formula & space group & system & functional & result & measured \\
\hline
Tl4SnS3 & P4/ncc, tetragonal & - & r2SCAN meta-GGA & density 7.50 g/cc; energy above the convex hull of competing phases 37 meV/atom; cohesive energy per atom 2.98 eV per atom & density 7.84 g/cm³ (tetragonal) \\
W2MoAu2Si5 & Pmmn, orthorhombic & - & r2SCAN meta-GGA & density 11.42 g/cc; energy above the convex hull of competing phases 40 meV/atom; cohesive energy per atom 5.42 eV per atom; DOS at the Fermi level 0.18 per eV per atom & - \\
Ag8Ru8O27 & R3m, rhombohedral & neutral O vacancy (VO) & r2SCAN meta-GGA & vacancy-induced change in total magnetic moment 2.09 μB & - \\
Li2MgHfZrN4 & P3m1, trigonal & - & r2SCAN meta-GGA & theoretical band-gap energy 0.5 eV & - \\
InVO4-III & - & - & HSEsol & heat of formation -2.2 eV per atom & - \\
LiN3O4·2H2O & C2/c, monoclinic & - & G0W0 from r²SCAN & theoretical minimum direct gap minus fundamental gap from G0W0, excluding exciton binding 0.06 eV & - \\
Ra7Ba25O32 & Pm-3m, cubic & - & DFT-LDA & density 6.99 g/cc; energy above the convex hull of competing phases 20 meV/atom & - \\
Rb3BiO3 & P213 & - & HSE06 hybrid DFT & theoretical band-gap energy 4.2 eV & - \\
LiReN2 & P63/mmc, hexagonal & - & HSE06 hybrid DFT & magnetization M 0.0 μB per atom & - \\
TiNbN2 & P63/mmc & - & r2SCAN meta-GGA & density 6.94 g/cc; energy above the convex hull of competing phases 42 meV/atom; cohesive energy per atom 6.76 eV per atom; DOS at the Fermi level 0.54 per eV per atom & - \\
Tl4TiO4 & I-4, tetragonal & - & r2SCAN meta-GGA & theoretical band-gap energy 2.7 eV & - \\
Zr3Ta2C2N2 & P-3m1 & - & r2SCAN meta-GGA & density 9.84 g/cc; energy above the convex hull of competing phases 22 meV/atom; cohesive energy per atom 7.75 eV per atom; DOS at the Fermi level 0.35 per eV per atom & - \\
Cs5LaBi4Te10 & Cmcm, orthorhombic & - & r²SCAN+rVV10 & cell volume per atom 41 A^3/atom & - \\
Mg25SnSe27 & I4mm & - & r²SCAN+rVV10 & heat of formation -1.4 eV per atom & - \\
MnHf3Se7 & Pnma & - & r²SCAN+rVV10 & cell volume per atom 24 A^3/atom & - \\
Ba8Lu3HfTa4O24 & Pm-3m, cubic & - & r2SCAN meta-GGA & G-modulus 96 GPa; Young's modulus 240 GPa & - \\